DFT results

Within TM, a neutral missing carbon atom (next to 3 Ta and 3 Ti) in VTiTaC$_3$ (space group P3m1, #156) (24-site supercell, all Δμ = 0 relative to the elemental phases) (remark: doubtful: it includes the strain energy of another functional's geometry) is found to have a formation enthalpy of 1.05 eV.
A neutral missing gallium atom in LaGa$_3$ (space group P6$_3$/mmc, #194) (Ga-rich environment, 24 atoms per supercell) was studied in r2SCAN, where its formation enthalpy equals 1.36 eV.
Within PBEsol, a neutral missing antimony atom (site 3 of 5) in ordered Ga$_{0.8}$Al$_{0.2}$Sb (space group Cm, #8) (30-site supercell, all Δμ = 0 relative to the elemental phases) (remark: doubtful) is found to have a formation enthalpy of 2.60 eV.
A neutral missing gold atom (site 4 of 4) in Au$_4$CuInSn$_6$ (space group R3, #146) (24-site supercell, all Δμ = 0 relative to the elemental phases) was studied in MS1 (remark: doubtful: it includes the strain energy of another functional's geometry), where its formation enthalpy equals 0.97 eV.